Relaxed structures from a DFT study of the aqueous equilibrium [Y(H2O)8]³⁺ + C10H12N2O8⁴⁻ ⇌ [Y(C10H12N2O8)(H2O)2]⁻ + 6 H2O; ligand, in any protonation state: ethylenediaminetetraacetate

They can include metastable forms and fragments. Learned potentials proposed many of the starting structures.

A dissolved species (10 C, 16 H, 2 N, 10 O and 1 Y atoms, charge -1, singlet), relaxed in B3LYP-D4 in a continuum of water:
39
pbc="F F F"
Y -0.239 -1.222 -0.293
O -0.576 -0.883 1.95
C -1.251 0.075 2.464
O -1.422 0.241 3.684
C -1.94 1.025 1.485
N -1.304 1.102 0.155
C -2.319 1.309 -0.889
C -3.064 0.018 -1.236
O -2.452 -1.079 -0.989
O -4.185 0.097 -1.772
C -0.258 2.149 0.112
C 1.016 1.727 0.824
N 1.618 0.512 0.231
C 2.29 0.811 -1.05
C 1.39 0.7 -2.28
O 0.379 -0.078 -2.181
O 1.709 1.314 -3.314
C 2.553 -0.137 1.161
C 2.761 -1.618 0.83
O 1.821 -2.193 0.18
O 3.791 -2.186 1.238
H -2.038 2.025 1.939
H -2.96 0.624 1.373
H -1.818 1.63 -1.814
H -3.041 2.098 -0.617
H -0.048 2.38 -0.94
H -0.629 3.083 0.573
H 0.813 1.525 1.884
H 1.733 2.567 0.795
H 2.77 1.803 -1.026
H 3.09 0.073 -1.217
H 2.124 -0.109 2.174
H 3.528 0.379 1.202
O -0.179 -2.909 -2.073
O -1.046 -3.364 0.61
H -0.022 -2.509 -2.944
H -0.97 -3.46 -2.184
H -0.545 -4.162 0.379
H -1.082 -3.356 1.58

A dissolved species (10 C, 14 H, 2 N, 9 O and 1 Y atoms, charge -1, singlet), relaxed in B3LYP-D4 in a continuum of water:
36
pbc="F F F"
Y 0.993 -1.079 -0.171
O 1.704 -1.431 1.999
C 1.125 -0.937 3.031
O 1.404 -1.233 4.205
C -0.025 0.04 2.766
N 0.094 0.696 1.454
C 1.096 1.782 1.503
C 1.948 1.926 0.243
O 2.065 0.882 -0.494
O 2.521 3.006 0.025
C -1.217 1.185 0.963
C -1.214 1.431 -0.536
N -0.918 0.202 -1.31
C -0.464 0.515 -2.675
C 0.368 -0.618 -3.285
O 0.963 -1.399 -2.46
O 0.461 -0.696 -4.522
C -2.079 -0.713 -1.345
C -2.116 -1.74 -0.214
O -0.991 -2.04 0.326
O -3.199 -2.267 0.085
H -0.096 0.769 3.591
H -0.945 -0.563 2.78
H 1.817 1.57 2.308
H 0.624 2.748 1.745
H -1.496 2.122 1.477
H -1.98 0.44 1.227
H -2.195 1.845 -0.831
H -0.462 2.187 -0.796
H 0.201 1.391 -2.635
H -1.302 0.768 -3.345
H -3.027 -0.151 -1.37
H -2.038 -1.311 -2.268
O 2.437 -2.965 -0.433
H 3.088 -3.197 0.248
H 2.853 -3.164 -1.287

A dissolved species (10 C, 18 H, 2 N, 11 O and 1 Y atoms, charge -1, singlet), relaxed in B3LYP-D4 in a continuum of water:
42
pbc="F F F"
Y -0.801 -0.162 -0.792
O -1.813 2.004 -0.83
C -1.186 3.075 -0.522
O -1.56 4.227 -0.815
C 0.139 2.885 0.217
N 0.159 1.604 0.934
C -0.736 1.656 2.107
C -1.647 0.443 2.285
O -1.835 -0.301 1.267
O -2.192 0.273 3.394
C 1.527 1.21 1.32
C 1.584 -0.25 1.736
N 1.121 -1.187 0.682
C 2.182 -1.449 -0.307
C 2.342 -0.339 -1.347
O 1.296 0.346 -1.613
O 3.444 -0.192 -1.907
C 0.664 -2.449 1.286
C -0.355 -3.197 0.428
O -1.037 -2.496 -0.391
O -0.502 -4.422 0.606
H 0.931 2.88 -0.547
H 0.327 3.744 0.884
H -0.165 1.818 3.035
H -1.418 2.515 2.014
H 2.197 1.412 0.477
H 1.886 1.825 2.166
H 0.948 -0.398 2.618
H 2.615 -0.498 2.044
H 3.15 -1.645 0.185
H 1.918 -2.351 -0.881
H 1.505 -3.117 1.535
H 0.142 -2.221 2.227
O -0.357 -1.775 -2.801
O -3.106 -0.678 -1.447
O -1.184 0.817 -3.142
H -0.955 -1.617 -3.546
H -0.695 -2.572 -2.356
H -3.323 -0.486 -2.374
H -3.336 -1.612 -1.319
H -0.346 0.987 -3.601
H -1.532 1.694 -2.908

A dissolved species (10 C, 16 H, 2 N, 10 O and 1 Y atoms, charge -1, singlet), relaxed in B3LYP-D4 in a continuum of water:
39
pbc="F F F"
Y -0.171 -1.215 -0.29
O -0.466 -0.826 1.954
C -1.199 0.097 2.452
O -1.38 0.275 3.67
C -1.945 0.984 1.456
N -1.306 1.075 0.128
C -2.324 1.249 -0.919
C -3.012 -0.068 -1.292
O -2.359 -1.143 -1.053
O -4.128 -0.025 -1.84
C -0.29 2.153 0.085
C 1.004 1.771 0.787
N 1.638 0.572 0.195
C 2.286 0.881 -1.094
C 1.367 0.754 -2.308
O 0.373 -0.041 -2.189
O 1.655 1.373 -3.348
C 2.603 -0.044 1.119
C 2.846 -1.522 0.797
O 1.913 -2.13 0.165
O 3.895 -2.059 1.196
H -2.108 1.984 1.891
H -2.935 0.516 1.345
H -1.834 1.604 -1.837
H -3.083 2.001 -0.641
H -0.094 2.395 -0.967
H -0.686 3.073 0.552
H 0.819 1.571 1.85
H 1.694 2.633 0.744
H 2.75 1.882 -1.078
H 3.096 0.157 -1.273
H 2.188 -0.018 2.137
H 3.564 0.497 1.141
O -0.06 -2.968 -2.009
O -0.981 -3.3 0.736
H -0.899 -3.402 -2.233
H 0.562 -3.691 -1.83
H -1.432 -3.168 1.585
H -1.563 -3.876 0.216

A dissolved species with 12 outer waters (10 C, 40 H, 2 N, 22 O and 1 Y atoms, charge -1, singlet), relaxed in B3LYP-D4 in a continuum of water:
75
pbc="F F F"
Y 0.426 -0.421 0.083
O 0.379 -0.113 2.375
C -0.382 0.715 2.981
O -0.524 0.769 4.22
C -1.224 1.647 2.117
N -0.699 1.863 0.757
C -1.798 2.106 -0.186
C -2.437 0.812 -0.669
O -1.844 -0.275 -0.416
O -3.497 0.886 -1.347
C 0.292 2.962 0.717
C 1.662 2.546 1.223
N 2.241 1.412 0.464
C 2.674 1.83 -0.886
C 1.55 1.831 -1.92
O 0.648 0.936 -1.769
O 1.584 2.645 -2.861
C 3.366 0.816 1.203
C 3.558 -0.67 0.924
O 2.56 -1.297 0.426
O 4.635 -1.206 1.25
H -1.379 2.602 2.646
H -2.206 1.155 2.049
H -1.404 2.597 -1.086
H -2.574 2.772 0.228
H 0.363 3.322 -0.317
H -0.057 3.819 1.32
H 1.604 2.249 2.278
H 2.334 3.422 1.174
H 3.165 2.816 -0.861
H 3.41 1.103 -1.264
H 3.157 0.88 2.281
H 4.312 1.354 1.027
O 0.682 -2.012 -1.708
O -0.472 -2.546 0.83
H 1.013 -1.777 -2.608
H -0.137 -2.544 -1.849
H 0.27 -3.193 0.878
H -0.939 -2.585 1.708
O -3.352 3.144 -3.178
H -3.425 2.384 -2.569
H -2.433 3.099 -3.524
O -0.282 -1.773 5.255
H -0.403 -0.824 5.01
H 0.638 -1.935 4.945
O -3.138 -1.274 -3.001
H -3.439 -0.544 -2.404
H -3.872 -1.443 -3.61
O 1.402 -1.354 -4.277
H 0.541 -0.872 -4.348
H 1.32 -2.117 -4.869
O -0.87 0.107 -3.922
H -1.666 -0.4 -3.645
H -0.429 0.397 -3.088
O -1.736 -3.313 -1.659
H -1.62 -3.073 -0.718
H -2.309 -2.615 -2.048
O 3.888 -3.419 2.791
H 4.292 -2.726 2.223
H 3.239 -3.841 2.191
O 2.178 -1.541 4.025
H 1.647 -1.081 3.339
H 2.732 -2.208 3.562
O -0.794 2.849 -4.342
H -0.959 1.884 -4.406
H 0.031 2.877 -3.803
O -1.806 -2.649 3.163
H -1.257 -2.394 3.951
H -2.14 -3.536 3.36
O -5.568 2.527 -0.445
H -6.198 1.912 -0.042
H -4.829 1.957 -0.754
O 1.932 -3.914 0.816
H 2.28 -3.024 0.554
H 2.097 -4.493 0.057
